Calculated properties

When NbSi2 thermal ALD with alternating NbBr5 and SiH3N(CH3)2 pulses, NbBr5 first, on Si-terminated NbSi2(10-12) (doses: 10 Pa for 2 s then 100 Pa for 10 s, with 5 s purges) is calculated with a mean-field microkinetic model on optB88-vdW//rev-vdW-DF2 (worse than guessing on published processes) (remark: this model missed its lab check; some by-products' volatility is assumed; saturation is unsure, as dense layers rebuild the surface; no growth of NbSi2, with solid C favoured; that may be false, as this functional puts deposition too far uphill; the amount may depend on the film's assumed reach), the net Nb growth per cycle (200 °C) is -0.11 atoms/nm² and the net Si growth per cycle (200 °C) is -0.22 atoms/nm².